Computed values

Ga2NAs, (11-20) film, about 7 Å thick (on the ordered crystal's own axes) / LDA / electron affinity 4.60 eV
ordered Ga0.8Al0.2As(010) slab in Cm, no. 8, 4.0 Å film / r2SCAN (remark: doubtful: it includes the strain energy of another functional's geometry) / γ_surf 0.60 J m⁻²